| formula | space group | system | functional | remark | substitution energy [eV] |
|---|---|---|---|---|---|
| CaMg2N2 | P-3m1 | Bi substituting for N, 1 in 12 | PET-OMat-S (machine-learned potential) | - | 4.24 |
| Cu2Pd3W | P4/mmm, tetragonal | Cu-site Ag (Ag_Cu), 1 out of 8 | HSE06 | - | 0.41 |
| L10 iron platinum | P4/mmm, tetragonal | Fe-site Cu (Cu_Fe), 1 out of 16 | PBEsol | - | 0.21 |
| NdTlMo2O8 | P4/nnc | V substituting for Mo, 1 in 4 | MS-PBEl | doubtful: it includes the strain energy of another functional's geometry | 0.69 |